1. rhombohedral indium gallium aluminum arsenide InGa2Al3As6 (R3, rhombohedral), Si_As (site 2 of 4), substitution level 1/24: DFT-r2SCAN computed largest energy gap near the Fermi level 1.178 eV, computed energy of the lowest unoccupied state relative to the highest occupied state 0.000 eV